DFT results

AgTaXe2I6 (Fm-3m)
functional: HSE06 hybrid DFT
calculated direct band gap: 1.86 eV
crystal density: 5.28 g/cm^3
energy above the lowest-energy combination of other phases: 157 meV/atom

rhombohedral V2(SO4)3
functional: r2SCAN meta-GGA
largest local moment: 1.56 μ_B
magnetisation μ_0M: 0.21 T
energy advantage of parallel spin alignment over the best alternative arrangement: 3 meV per magnetic atom